DFT results

crystal & symmetry & case & theory & ionization energy [eV] \\
\hline
lanthanum copper oxysulfide (LaCuOS) & P$\bar{6}$m2, no. 187 & (11$\bar{2}$0) facet, 8.0 Å thick film & DFT (PBE) & 3.40 \\
B6P & R-3m & (0001) surface, 7.9 Å film & PBE+D3(BJ) & 5.47 \\